DFT results

We ran DFT (r2SCAN) on the Os<sub>Ru</sub> defect in pyrochlore Ca<sub>2</sub>O<sub>7</sub>Ru<sub>2</sub> (1 in 8) (remark: doubtful: two programs disagree under PBEsol) and found that its total spin moment per cell is 0.467 μB and its maximum site-projected spin moment is 1.564 μB.
When a (100) surface slab of AgIn (about 13 Å thick (on the ordered crystal's own axes)) is calculated with hybrid DFT (HSE06), the calculated energy band gap is 0.00 eV.
We ran DFT (PBEsol) on a B2 ScZn(110) slab (7.0 Å film) and found that its density of states within about 0.2 eV of the Fermi energy is 1.065 states/eV per atom.
We ran DFT (PBEsol) on the (010) surface of RhCo4Pt3 (space group C2/m) (4.0 Å film) and found that its γ<sub>surf</sub> is 2.53 J m-2.
When IST (space group P-3m1, no. 164) is calculated with DFT (r2SCAN), the density of states within about 0.4 eV of the Fermi energy is 0.311 states/eV per atom.
We ran PBEsol+DMFT on CoMg<sub>8</sub> (space group P-62m, no. 189) and found that its maximum dynamically screened moment of a d shell in the paramagnetic state is 0.347 μB, its maximum short-time (τ = 0) d-shell moment is 1.299 μB and its QP mass enhancement is 1.315.
We ran DFT (PBEsol) on N substituting for S (next to 4 Cd) in Cd5HgS6 (space group P2) (1 in 12) and found that its substitutional energy is 3.61 eV.
We ran HSEsol+SOC on a La<sub>2</sub>RhSe(11-20) slab (space group R-3m, no. 166) (4.1 Å film) and found that its calculated energy band gap is 0.00 eV.